formula & symmetry & system & functional & remark & surface energy [J/m²] \\
\hline
ZnP2 & P41212 & (001) surface, 9.2 Å film & PW91 & doubtful: it includes the strain energy of another functional's geometry & 0.51 \\
pyrite-type OsS2(001) & - & t_film = 8.5 Å & DFT-LDA & doubtful: it includes the strain energy of another functional's geometry & 1.85 \\